DFT results

Tl3OsBr2Cl6 [C2/m] | r2SCAN+rVV10 shifted to the HSE06 gap | refractive index at long wavelengths 2.87 | electronic permittivity 8.23 | refractive index at 589 nm 2.02 | birefringence at long wavelengths 0.550 | birefringence at 589 nm 0.244 | onset of direct absorption at 1 per μm 0.83 eV
LaNd<sub>3</sub>Al<sub>4</sub>O<sub>12</sub> [R32] | r2SCAN shifted to the HSE06 gap | refractive index at long wavelengths 2.00 | electronic permittivity 3.99 | refractive index at 589 nm 2.03 | birefringence at long wavelengths 0.026 | birefringence at 589 nm 0.027 | Abbe number 49
Li<sub>2</sub>V<sub>3</sub>O<sub>6</sub> [P1] | r2SCAN+U shifted to the HSE06 gap | refractive index at long wavelengths 2.35 | electronic permittivity 5.50 | refractive index at 589 nm 3.81 | birefringence at long wavelengths 0.745 | birefringence at 589 nm 3.413 | onset of direct absorption at 1 per μm 2.09 eV
NiSn(PO<sub>4</sub>)<sub>2</sub> [P2<sub>1</sub>/m] | r2SCAN+U shifted to the HSE06 gap | refractive index at long wavelengths 1.73 | electronic permittivity 2.98 | refractive index at 589 nm 1.75 | birefringence at long wavelengths 0.027 | birefringence at 589 nm 0.028 | Abbe number 54